Simulation summary

Task: estimate the DFT (PBEsol) result for wurtzite AlN with P on 4.17% of the anion sites (stress-free, Al48P2N46 cell, single domain) (remark: not checked against measurements).
Answer: piezoelectric stress coefficient e33 1.58 C m⁻², piezoelectric stress coefficient e31 -0.58 C m⁻², piezoelectric stress coefficient e15 -0.32 C m⁻² and e31,f -1.04 C m⁻²

Task: estimate the r2SCAN+rVV10 result for NO on bare C54-phase TiSi2(001) (coverage 0.64 per nm², reacted: split into N (on Si and Ti) and O (on Si and Ti), 1 N-O bond opened) (remark: not checked against measurements; the thin slab distorts; the surface is metastable, as it has a lower form; other products may be lower).
Answer: energy change on reactive adsorption of the gas-phase molecule (negative if exothermic) -6.87 eV

Q: What does rev-vdW-DF2 give for CH3NH* → CH3* + NH* on Mo(321)?
A: The d(C–N) at the transition state for the bond being cleaved is 2.06 Å, the magnitude of the imaginary vibrational wavenumber at the saddle point, slab kept rigid is 551 cm^-1, the net atomic Bader charges summed over the adsorbate in the transition state is -0.75 e and the zero-point energy contribution to the forward activation barrier is -0.15 eV.

Q: What does DFT (r2SCAN) give for O solute diffusion along the fcc-Rh Σ7 (321)/[-111] symmetric tilt GB (remark: this method missed its lab check)?
A: The segregation energy relative to the most stable site in bulk Rh (negative = favourable) is -0.99 eV.